Computed values

amorphous InGaZnO4 with a low mass density of 5.53 g cm⁻³, O atom (neighbours Zn at 1.91 Å (which has 4 O), Zn at 2.07 Å (5 O), In at 2.14 Å (4 O), In at 2.23 Å (5 O); 2.37 Å from the defect) at an O vacancy (charge +1; the missing O was bonded to 2 In and 2 Zn; nearest metals In at 1.9 Å, In at 2.2 Å, Zn at 2.4 Å, Zn at 3.1 Å and Zn at 3.6 Å) / HSE06 on r²SCAN geometries (remark: a learned potential made the glass; this form is never the stable one in HSE06) / site-projected s spin magnetisation (PAW sphere): 0.007 electrons / p-projected spin density integrated over the atomic PAW sphere: 0.038 electrons